Computed values

LC-ωPBE-D3(BJ)/SMD//B3LYP-D4 predicts that the aqueous cleavage of the Si-Ge bond of Si(OH)3-Ge(GeH3)3 (a cluster model of SiGe) by F⁻ (3 further explicit waters, etchant at 1 mol/L, associative path) (remark: this method missed its lab check; the change with temperature is unreliable; ωB97M-V's barriers for Ge and SiGe are far above those from measured etch rates) has a log10 of the per-bond transition state theory rate in s⁻¹ at 80 °C in 1 M etchant of 4.0. optB88-vdW//rev-vdW-DF2 gives the reaction Ti(CH3)Cp2* → TiCp2* + CH3* on N/Ti-terminated TiN(100) (remark: this method puts whole depositions too far uphill) a surface reaction energy ΔE, each adsorbate in its own cell of 0.75 eV. PBEsol ΔSCF on r2SCAN+rVV10 geometries predicts that a C atom (bonded to 2 F and C) of intact adsorbed hexafluorobutadiene on hydroxylated monoclinic ZrO₂(-111) surface (4.5 bridging OH/nm²) (adsorbate coverage of 0.75 per nm²) (remark: not checked against measurements) has a C 1s core-level shift (CLS) from the line of C with bonds to 2 F and to C in gas-phase C₄F₆ of -1.91 eV. r2SCAN ΔSCF on r2SCAN+rVV10 geometries gives an In atom (bonded to 3 Br, and to O of the surface) of intact adsorbed InBr3 on α-cristobalite SiO₂(101) surface with 4.9 single silanol groups per nm² (adsorbate coverage of 0.61 per nm²) (remark: its lab check passed, but had no case like this; its calibration, in a metal, may not carry over) an In 3d5/2 core ionization energy (relative to the vacuum level of the surface with no adsorbate, calibrated using one experimental peak) of 451.66 eV. DD-PBE0 on r2SCAN geometries predicts that an W atom dissolved interstitially in amorphous GeSe (q = +2, EF = Eg/2 above the VBM, average of the lowest-energy sites of all cells) (remark: not checked against measurements; a learned potential made the glass; charge or spin leaves the guest in some cells; an electronic state is unsure) has a solution energy relative to a free tungsten atom of -6.49 eV. rev-vdW-DF2 gives the surface reaction MoOF₄_ads → MoOF₃_ads + F_ads on Mo(110) with 7.1 × 10¹⁴ cm⁻² of preadsorbed CH₃ (surface cell area 1.12 nm²) (remark: the barrier may be too high, as the path starts above the reactants' lowest state; the layer rearranges into a higher form than its reference, and a lower one may exist) a transition-state Mo–F bond length for the bond being broken of 2.39 Å, a ν_imag of the transition state (magnitude, slab frozen) of 126 cm-1, a net Bader charge of the adsorbate at the transition state of -2.18 e and an E_ZPE(TS) − E_ZPE(IS) of -0.02 eV. RPBE on r2SCAN geometries gives dissolved Pt in VN [P-6m2] (rich limits set by the pure elements or spontaneous vacancies, ignoring other compounds) (remark: the same calculation in r2SCAN missed its lab check; this route is in doubt) an activation energy for V-vacancy-mediated diffusion at equilibrium under V-rich conditions, referenced to the most stable site of 5.96 eV and an activation energy for V-vacancy-mediated diffusion at equilibrium under N-rich conditions, referenced to the most stable site of 4.02 eV. one-shot HSE06 on r2SCAN+rVV10 orbitals and geometries gives a freestanding Ga₂O₃ membrane with (100) faces and 6 cation layers, taken from the β polymorph (C2/m) (indexed on a 12.2 × 3.0 × 5.8 Å cell, 2×1 cell, bare, doped with 2 N for O and 1 O vacancy per 35 Å² cell, dopants in the second cation layer) (remark: not checked against measurements) a dissolution energy of N from NH₃ with formation of H₂O of 2.368 eV per N. RPBE on rescaled r2SCAN geometries gives carbon trapped by the vanadium vacancy in Si₂V [P6₂22] (remark: not checked against measurements) a log₁₀(N_vac/N_host) for a trapped C fraction of 0.5 at T = 100 °C of -12.1, a log₁₀(N_vac/N_host) for a trapped C fraction of 0.5 at T = 400 °C of -7.1 and a log₁₀(N_vac/N_host) for a trapped C fraction of 0.5 at T = 800 °C of -4.9. r²SCAN predicts that Pd at an interstitial site in HfN [Fm-3m] (remark: not checked against measurements; it pushes an atom of N off its site) has a solution energy of Pd relative to bulk Pd of 8.63 eV. binary-encounter-Bethe (BEB) theory on G0W0 levels//ωB97X-D3(BJ) predicts that gaseous Si(NMe2)(OMe)2 (name: (dimethylamido)dimethoxosilicon) (remark: not checked against measurements) has an electron-impact total ionization cross section (TICS) at 8 eV of 0.0622 Å², an electron-impact total ionization cross section (TICS) at 10 eV of 0.440 Å², an electron-impact total ionization cross section (TICS) at 12 eV of 1.12 Å², an electron-impact total ionization cross section (TICS) at 15 eV of 2.93 Å², an electron-impact total ionization cross section (TICS) at 20 eV of 7.38 Å² and an electron-impact total ionization cross section (TICS) at 30 eV of 14.1 Å². r²SCAN predicts that an In atom (bonded to 6 O; 3.65 Å from the defect) at an O vacancy (charge 0; the missing O was bonded to 1 In and 2 Zn; nearest metals In at 1.3 Å, Zn at 1.7 Å, Zn at 2.7 Å, Zn at 2.8 Å and Zn at 3.2 Å) in amorphous In-Ga-Zn oxide (In:Ga:Zn = 5:1:6) (remark: not checked against measurements; a learned potential made the glass; includes a lasting rearrangement of the glass; with the core hole its sign may differ) has a ΔEB(In 1s, initial state) with respect to the pristine-film In average of 0.01 eV and an initial-state In 1s core-level binding energy shift relative to the same atom in the defect-free structure of 0.13 eV. r2SCAN+rVV10 gives a shorted capacitor of wurtzite Al0.86Sc0.14N (0001) between Ta(111) electrodes (8 cation planes thick, ordered alloy with zigzag chains of the rarer cation, bcc Ta strained to fit the film, abrupt single-domain model, at the interface that the polarization points away from) (remark: not checked against measurements; an electrode reconstructed) an areal number density of film Sc to electrode Ta contacts of 3.3 per nm², a shortest distance from a film scandium atom to an electrode tantalum atom of 2.99 Å and a ⟨d⟩ of Sc(film)–Ta(electrode) contacts of 3.19 Å. r2SCAN+rVV10 predicts that the reaction Al-O + H2 → Al-H + H-O of one molecule with one Al-O bond in a-Zr₂Al₂O₇ (at one 2.08 Å bond picked as typical, with the attacked Al bonded to 5 O, and the leaving O to 2 Al and 2 Zr at angles of 91°, 94° and 109° to the bond, before the molecule comes) (remark: a learned potential made the glass) has a q_Bader(attacked Al) of 2.49 e and a net atomic charge of the leaving O from Bader analysis of -1.51 e. PBEsol gives a random distribution of interstitial oxygen in Co₂Si [Pnma] (6.2 per 100 host sites, ferromagnetic initial configuration) a root-mean-square displacement of atoms from their ideal lattice positions of 0.15 Å, a peak principal strain w.r.t. the perfect crystal of equal volume, any cell, error up to 2 percentage points of 1.5 %, an average CN (interstitial–Si) of 2 and an average CN (interstitial–Co) of 4. LC-ωPBE-D3(BJ)/SMD//B3LYP-D4 gives the aqueous cleavage of the Ge-Ge bond of GeH3-GeH3 (a cluster model of germanium) by acid hydrolysis with H3O⁺ (3 further explicit waters, etchant at 1 mol/L, direct path with no adduct) (remark: this method missed its lab check; the change with temperature is unreliable; ωB97M-V's barriers for Ge and SiGe are far above those from measured etch rates) a log10 of the per-bond transition state theory rate in s⁻¹ at 80 °C in 1 M etchant of -18.3 and a log10 of the per-bond transition state theory rate in s⁻¹ at 160 °C in 1 M etchant of -14.0.